Calculated properties

HSE06 gives SbP₃N₆ (space group P4̄3m) a theoretical minimum direct energy gap of 4.20 eV and a theoretical E_g (with SOC) of 4.11 eV. r2SCAN predicts that Mn₂Fe₃AlB₄ (space group Pmmm) has a crystallographic density D_x of 6.41 g/cm³, a signed distance to the hull of all other phases (positive above) of 58 meV per atom, an E_coh of 5.19 eV atom⁻¹ and a N(E_F) of 0.33 per eV per atom.